Calculated properties

Crystal  Space group  Case  Method  Result
Al₃ZrHf₁₂  P4/mmm  neutral Hf_Al defect (site 2 of 2), 32-atom cell, from the pure elements  r²SCAN  E_f 1.6 eV
Sn₂In  I4/mmm  (001) facet, 22.1 Å film  DFT-LDA  DOS within ~0.2 eV of E_F 0.535 states/eV per atom
ZrTi2TaN4  P2/m  F substituting for N (next to 2 Ta, 3 Ti and 1 Zr), 1 in 16  SevenNet-0 (machine-learned potential)  ΔE_sub -0.2 eV
NbCu2  I4/mmm  (100) surface, 6.8 Å film  r²SCAN  DOS within ~0.2 eV of E_F 0.789 states/eV per atom
Ti₂ZrHf₆  P6/mmm  (112̄0) facet, 9.7 Å film  HSE  DOS within ~0.2 eV of E_F 0.914 states/eV per atom
ScTe (scandium monotelluride)  P6₃/mmc  (112̄0) facet, 6.1 Å film  GGA-PBEsol  surface energy per unit area 0.8 J/m²
CeNi2P2  I4/mmm  (100) surface, 3.9 Å film  GGA-PBEsol  total magnetic moment per atom 0.2 μB/atom
Zr2ZnC  -  (001) film, about 9 Å thick (on the ordered crystal's own axes), with Cd for the outermost Zn  GGA-PBEsol  DOS within ~0.2 eV of E_F 0.560 states/eV per atom